Calculated properties

DFT (PBEsol) gives Ru3Rh in P-6m2, No. 187 a mean density of states in a window of roughly ±0.2 eV centred on EF of 0.842 states/eV per atom, a mean magnitude of the group velocity on the Fermi surface of 5.473 10⁵ m/s, a Voigt–Reuss–Hill shear modulus of 187.0 GPa, an E_VRH of 472.8 GPa, a second-order elastic constant C11 of 598.9 GPa and a second-order elastic constant C12 of 202.6 GPa.
LAK gives PdNiGe2 in P21/m (-0.75% uniaxial strain along [010]) a mean density of states in a window of roughly ±0.2 eV centred on EF of 0.324 states/eV per atom.
rSCAN predicts that FeCoCu in P3m1, No. 156 has a mean density of states in a window of roughly ±0.2 eV centred on EF of 1.009 states/eV per atom, a mean magnitude of the group velocity on the Fermi surface of 2.709 10⁵ m/s, a DOS spin polarization near EF of -72.93 % and a largest atomic spin magnetic moment of 2.712 μB.
r2SCAN+D3(BJ) gives P in Cmce (at 0.5 GPa) (remark: doubtful: it relaxed to a cell whose proportions differ from the given one's by over 8%) a mean density of states in a window of roughly ±0.2 eV centred on EF of 0.016 states/eV per atom.
DFT (PBE) predicts that PtNiGe2 in P2_1/m, No. 11 ((001)-plane biaxial strain: +1%, cell clamped out of plane) has a mean density of states in a window of roughly ±0.2 eV centred on EF of 0.386 states/eV per atom, a total energy per atom referenced to zero strain of 2.817 meV/atom and an average in-plane normal stress (+ tensile, − compressive) of 3.066 GPa.
DFT (PBE) gives dhcp Pd in P6_3/mmc, No. 194 (initialized in the P63/mmc phase) a mean density of states in a window of roughly ±0.2 eV centred on EF of 2.244 states/eV per atom, a mean magnitude of the group velocity on the Fermi surface of 2.239 10⁵ m/s, a Voigt–Reuss–Hill shear modulus of 38.40 GPa, an E_VRH of 107.0 GPa and an E − E_fcc of 12.68 meV/atom. In the lab, Pd (fcc, Fm-3m) shows a shear modulus of 44 GPa and a Young's modulus of 113 GPa.
rSCAN predicts that TiNbN2 in C2/m (+1.5% uniaxial strain along [010], other dimensions held) has a mean density of states in a window of roughly ±0.2 eV centred on EF of 0.397 states/eV per atom, a total energy per atom referenced to zero strain of 3.239 meV/atom and a uniaxial stress (+ tensile, − compressive) of 7.350 GPa.
DFT (PBEsol) gives PtIrCu2 in R3m a mean density of states in a window of roughly ±0.2 eV centred on EF of 0.936 states/eV per atom and a mean magnitude of the group velocity on the Fermi surface of 3.490 10⁵ m/s.
DFT (PBE) predicts that CoCu in Cmmm, No. 65 (at p = 6 GPa) has a mean density of states in a window of roughly ±0.2 eV centred on EF of 0.981 states/eV per atom, a mean magnitude of the group velocity on the Fermi surface of 3.314 10⁵ m/s, a DOS spin polarization near EF of -66.69 % and a largest atomic spin magnetic moment of 1.590 μB.
DFT (PBE) gives NbMo3N4 in P-6m2, No. 187 ((10-10) biaxial strain, ε = -1%) a mean density of states in a window of roughly ±0.2 eV centred on EF of 0.338 states/eV per atom.
DFT (PBEsol) predicts that ordered NiGe0.25Si0.75 in R3, No. 146 ((0001) biaxial strain, ε = +0.5%) has a mean density of states in a window of roughly ±0.2 eV centred on EF of 0.358 states/eV per atom.
DFT (PBE) gives ordered Ta0.5Nb0.5C in P4/mmm, No. 123 a mean density of states in a window of roughly ±0.2 eV centred on EF of 0.338 states/eV per atom and a mean magnitude of the group velocity on the Fermi surface of 8.470 10⁵ m/s.
DFT (PBEsol) predicts that WGeSi in C2/m, No. 12 (remark: doubtful) has a mean density of states in a window of roughly ±0.2 eV centred on EF of 0.164 states/eV per atom.
DFT (LDA) predicts that Hg3SeTe2 in P-3m1, No. 164 (constrained to the Pb3SeTe2 lattice) (remark: doubtful) has a mean density of states in a window of roughly ±0.2 eV centred on EF of 0.665 states/eV per atom.
DFT (PBEsol) gives ordered Hf0.5Zr0.5N in P4/mmm, No. 123 (constrained to the HfTiN2 lattice) a mean density of states in a window of roughly ±0.2 eV centred on EF of 0.282 states/eV per atom and a mean magnitude of the group velocity on the Fermi surface of 10.80 10⁵ m/s.
DFT (LDA) gives AgPd2AuGe2 in P3m1 a mean density of states in a window of roughly ±0.2 eV centred on EF of 0.430 states/eV per atom.